Simulation summary

formula & symmetry & system & functional & remark & result \\
\hline
Ni3AgCoCuSn2 & Pm, monoclinic & - & r2SCAN & - & total magnetic moment per atom 0.23 μB/atom \\
TlNbOF4 & C2, monoclinic & niobium-site germanium (GeNb), 1 out of 4 & GW (G₀W₀@r2SCAN) & - & calculated electronic gap between occupied and empty levels 4.347 eV \\
ordered CaGa1.5Al0.5 (010) surface & Cm, monoclinic & thickness t = 4.5 Å & HSE06 & doubtful & density of states within about 0.2 eV of the Fermi energy 0.682 states/eV per atom \\
CdAl4Sb4S & R3m, rhombohedral & antimony-site tellurium (TeSb) (site 3 of 4), 1 out of 16 & HSE06 & - & calculated largest gap near EF 1.280 eV; calculated electronic gap between occupied and empty levels 0.000 eV \\
Ag4TeO4S & P213 & Zn substituting for Ag (3-fold site), 1 in 16 & DD-r2SCANH & doubtful: the k-mesh, or the interpolation on it, may be too coarse & calculated largest gap near EF 1.218 eV; total spin moment ms of the cell 1 μB; largest local spin magnetic moment μ_spin 0.062 μB \\
La3RhPt2In3 & P31m, trigonal & neutral indium vacancy (VIn), 27-atom simulation cell & r2SCAN+rVV10 & - & density of states within about 0.4 eV of the Fermi energy 0.688 states/eV per atom \\
ordered Cs0.4Li0.6Br (010) surface & C2/m, monoclinic & thickness t = 4.3 Å & PBEsol+D3(BJ) & doubtful: it includes the strain energy of another functional's geometry & surface energy per unit area 0.26 J/m2 \\
PbSeO4 & P21/c & (001) surface, 3.5 Å film & rev-vdW-DF2 & - & electron affinity χ 3.51 eV \\
Ba2MgAl2As4 & C2/m, monoclinic & neutral oxygen interstitial (O_i), 36-atom cell, chemical potentials of the pure elements & HSE06 & doubtful: it includes the strain energy of another functional's geometry & formation energy -2.44 eV \\
PdNi2Sn4 (001) surface & C2/m, monoclinic & thickness t = 5.1 Å & PBEsol & - & surface energy per unit area 1.07 J/m2 \\
ZrIr2In & P4/mmm & neutral Ir-on-In antisite, 32-atom cell, from the pure elements & PET-MAD-S 1.6 (machine-learned potential) & - & formation energy -0.19 eV \\
MoFeRhNi & I-4m2 & - & PBEsol & - & ΔHf -0.10 eV/atom \\